First-principles data

According to WC, trigonal Zn₂STe [P3m1] (remark: doubtful: the gap is so narrow that the bands may be inverted) has a hole eff. mass (directional harmonic avg.) of 0.209 mₑ.
At the DFT-LDA level, cubic MgCuBi [F4̄3m] (in the MgCuSn lattice) shows an average DOS within approximately ±0.2 eV of the Fermi level of 0.159 states/eV per atom and a mean magnitude of the group velocity on the Fermi surface of 8.049 10⁵ m/s.
According to GGA-PBEsol, hexagonal TaGe [P6₃/mmc] has a lowest zone-center optical phonon frequency (negative if imaginary) of 33.90 cm-1.
At the PBEsol+D3 level, tetragonal InGa₃P₄ [P4̄m2] (remark: doubtful: it includes the strain energy of another functional's geometry) shows an enthalpy of formation of -0.33 eV atom⁻¹.